Computed values

- BiSbSe₃ (#9): revTPSS (remark: doubtful) electron band mass 0.19 m₀
- tungsten diarsenide (WAs₂) (#36): GGA-PBEsol electronic DOS in a window of about ±0.2 eV centered on the Fermi energy 0.211 states/eV per atom
- Mn₂CoPt₂Cu₃ (#38): GGA-PBEsol mean atomic volume 13 Å^3/atom
- IrAl₂BiO₈ (#65): PBEsol+SOC largest on-site spin moment 0.045 Bohr magnetons
- Li₆PO₅I (#216): GGA-PBEsol computed band-gap energy 5.2 eV
- Sn₄Se₃SC₄N₄F₄ (#6): r2SCAN+rVV10 minimum first-shell distance around F 2.210 Å, distance from fluorine to the furthest atom in its first coordination sphere 2.553 Å
- Ta₃WB₃ (#160): GGA-PBEsol mean atomic volume 13 Å^3/atom
- TaAg₈ (#139): GGA-PBEsol ρ 11.48 g/cm^3, mean distance to the closest neighbouring atom 2.829 Å, unit cell dimension a 8.824 Å, cell parameter along the c axis 3.879 Å, mean distance d_avg of the 12 nearest atoms from the Ta site 2.858 Å
- SbGa4NAs4 (R3m): WC (remark: doubtful: it includes the strain energy of another functional's geometry) E_f -0.1 eV per atom
- HgIn₄Sb₄S (#160): LDA computed band-gap energy 0.0 eV
- Ti₃IrPt₂Si₃ (#156): rMS-RPBEl (remark: doubtful: the average over energy may be far from the value at the Fermi level itself, and can even change the other way) electronic DOS in a window of about ±0.2 eV centered on the Fermi energy 0.487 states/eV per atom
- carbon diselenide (CSe₂) (#136), at a pressure of 6 GPa: B3LYP computed E_g^dir 2.643 eV
- Rb₃CrTe₄ (#217), -0.5% biaxial strain parallel to (001): r²SCAN computed band-gap energy 0.0 eV
- TiTa₂SnS₈ (#10): LDA electronic DOS in a window of about ±0.4 eV centered on the Fermi energy 0.460 states/eV per atom
- C₄H₁₅B₁₁Br₆Ge (#2): r2SCAN+rVV10 E_f -0.3 eV per atom
- Ta₂NbSiC₄ (#156): TM E_f 0.0 eV per atom